Computed values

## Al1 As6 Ga7 N2 (R3m)
MACE-MPA-0 (machine-learned potential) results
compression modulus: 72 GPa

## Hf₂WC₃ (hafnium tungsten carbide) (I4/mmm)
PBEsol results
remark: without LO-TO splitting
highest phonon wavenumber at q = 0 (without LO–TO splitting): 698 cm-1

## WMoS2Se2 (Pm), -4.5% biaxial strain in the (001) plane, other dimensions held
SevenNet-l3i5+D3(BJ) (machine-learned potential) results
strain energy per atom: 64.16 meV per atom
avg. in-plane stress (+ = tension): -13.92 GPa

## In3Cu5O4 (C2/m)
SevenNet-0 (machine-learned potential) results
remark: without LO-TO splitting
highest phonon wavenumber at q = 0 (without LO–TO splitting): 640 cm-1

## Ca1 O6 Sr1 Ti1 Zr1 (I4̄), uniaxial strain ε = +2% along [100]
rev-vdW-DF2 results
theoretical minimum vertical band gap: 2.867 eV

## HfZrTi₄N₆ (hafnium zirconium titanium nitride) (C2/m)
r2SCAN results
theoretical band-gap energy: 0.00 eV

## MoReS₄ (molybdenum rhenium sulfide), two-dimensional crystal, ε_biax = +1.5% in plane
PBEsol results
theoretical band-gap energy: 0.00 eV

## SrPbTi₂O₆ (strontium lead titanium oxide) (Fm3̄m)
PBE results
a-axis lattice constant: 7.911 Å
crystal density: 6.527 g/cm^3
mean nearest-neighbor separation: 2.142 Å
smallest first-neighbour distance of oxygen: 1.978 Å
longest O bond length in the first coordination shell: 1.978 Å

## PbWSe4 (P2/m)
LDA results
remark: doubtful: it includes the strain energy of another functional's geometry
formation energy per atom: -0.22 eV per atom

## ZrSSe, sheet, +1% biaxial strain in its plane
HSE06 results
remark: doubtful
conduction band minimum below the vacuum level: 4.82 eV

## NaBiS2 (I41/amd), -1.2% uniaxial strain along [100]
LDA results
average volume per atom: 22.0 Å3/atom

## B3 In1 N3 Sb1 (Pmm2), at a pressure of 8 GPa
PBE+D3(BJ) results
a-axis lattice constant: 2.644 Å
unit-cell edge length b: 5.545 Å
unit cell dimension c: 7.829 Å
crystal density: 4.499 g/cm^3
mean nearest-neighbor separation: 1.581 Å
smallest first-neighbour distance of indium: 2.218 Å

## gamma TiAl, with the lattice vectors of TiGa
PBEsol results
compression modulus: 142 GPa
measured: unstrained TiAl (γ, P4/mmm): bulk modulus = 110 GPa (298 K)

## K₂TaVO₆ (potassium tantalum vanadium oxide) (Amm2), -2.25% equibiaxial strain in (001), other strain components zero
PET-OMAD-S (machine-learned potential) results
strain energy per atom: 14.54 meV per atom
avg. in-plane stress (+ = tension): -8.987 GPa

## Mn5CdSe (P4/mmm), -0.8% biaxial strain in the (001) plane
PBEsol results
a-axis lattice constant: 3.790 Å
unit cell dimension c: 6.879 Å
crystal density: 7.833 g/cm^3
mean nearest-neighbor separation: 2.502 Å
smallest first-neighbour distance of cadmium: 2.680 Å
longest Cd bond length in the first coordination shell: 2.695 Å

## K₃W₄O₁₂ (potassium tungsten oxide) (Im3̄m), at a pressure of 4 GPa
MACE-MPA-0 (machine-learned potential) results
average volume per atom: 13.0 Å3/atom